DFT-r2SCAN predicts that an O vacancy with added S near the interface of SiO2 on Si(001) (model 2) (0.8 Å into the Si from interface 1) (remark: one site in one model; shallow levels aren't counted) has a stable charge across the gap of Si of 0.00 e.